Calculated properties

Compound, Space group, observed, Theory, Shear modulus of elasticity [GPa], Modulus of elasticity in tension [GPa]
trigonal AlIn3Se4, #156, -, DFT (r2SCAN), 12, 30
In3S4, P3m1, -, DFT-PBEsol, 23, 61
zinc-blende BN, -, "shear modulus 405 GPa (cubic, polycrystal, 298 K, binderless sintered, grain size 2-12 um), Young's modulus 909 GPa (cubic, polycrystal, 298 K)", DFT (LDA), 404, 908
orthorhombic F7PSi, #31, -, r2SCAN+rVV10, 4, 10
orthorhombic Cl4MgRb2, #62, -, DFT (r2SCAN), 4, 10
inverse spinel Co2NiO4, #74, -, DFT (r2SCAN), 71, 193
CdTe3, Im-3m, -, r2SCAN+rVV10, 22, 58
cubic Co3Ir, #221, -, DFT (r2SCAN), 107, 278